Al9NbTiW in Cm, monoclinic, neutral vacant Al site (next to 8 Al, 1 Nb and 3 Ti), 36-atom supercell, referenced to the pure elements; DFT-PBEsol; formation energy 2.44 eV
NbO4V in Pmma, orthorhombic, neutral interstitial H, 24-atom supercell, referenced to the pure elements; DFT-HSE06 (remark: doubtful: it includes the strain energy of another functional's geometry); formation energy 1.32 eV
CuGaZr in F-43m, cubic, neutral vacant Cu site, 48-atom supercell, referenced to the pure elements; DFT-HSE06 (remark: doubtful: it includes the strain energy of another functional's geometry); formation energy 1.32 eV
N4Nb2TaV in P3m1, trigonal, neutral vacant vanadium site, 32-atom supercell, referenced to the pure elements; DFT-HSE06 (remark: doubtful: it includes the strain energy of another functional's geometry); formation energy 4.11 eV
Al2As2GaSb in Imm2, orthorhombic, neutral Al-on-Sb antisite, 30-atom supercell, referenced to the pure elements; optB88-vdW (remark: doubtful: it includes the strain energy of another functional's geometry); formation energy 1.80 eV
RhCu2Zn5 in C2/m, neutral Zn-on-Rh antisite, 32-atom cell, from the pure elements; BEEF-vdW (remark: doubtful: it includes the strain energy of another functional's geometry); formation energy 1.72 eV
NNbO3Zr in P2_1, monoclinic, neutral vacant O site (next to 2 Nb and 1 Zr), 24-atom supercell, referenced to the pure elements; DFT-HSE06; formation energy 5.60 eV
Au3Cr in I4/mmm, tetragonal, neutral vacant Cr site, Au-rich limit, 32-atom supercell; DFT-PBEsol; formation energy 0.58 eV